{"compound": "VTi₂CN₂", "space_group": "#139", "method": "r²SCAN", "formation energy [eV atom⁻¹]": -1.49}
{"compound": "cesium lead chloride Cs₂PbCl₆", "space_group": "#225", "system": "using the Cs₂PtCl₆ cell parameters", "method": "optB88-vdW", "theoretical minimum vertical band gap [eV]": 1.169}
{"compound": "rubidium platinum selenide Rb₂PtSe₂", "space_group": "#71", "method": "GGA-PBEsol", "average volume per atom [Å^3/atom]": 28.7}
{"compound": "Zn2SeTe", "space_group": "P-4m2", "system": "-1.2% biaxial strain in the (001) plane", "method": "GGA-PBEsol", "bulk elastic modulus [GPa]": 60}
{"compound": "magnesium zinc oxide MgZnO₂", "space_group": "#187", "system": "under biaxial strain of -2% in the (0001) plane", "method": "GGA-PBEsol", "bulk elastic modulus [GPa]": 155}
{"compound": "yttrium gallium nitride YGaN₂", "space_group": "#156", "method": "PET-OMAD-S (machine-learned potential)", "formation energy [eV atom⁻¹]": -0.94}
{"compound": "zinc blende GaN", "space_group": "#216", "method": "HSE06", "theoretical minimum vertical band gap [eV]": 3.051, "expt.": "band gap = 3.3 eV (zincblende, 0 K, direct)"}
{"compound": "indium scandium aluminum nitride InScAl₂N₄", "space_group": "#166", "system": "using the YScAl₂N₄ cell parameters", "method": "r²SCAN", "theoretical energy band gap [eV]": 2.00}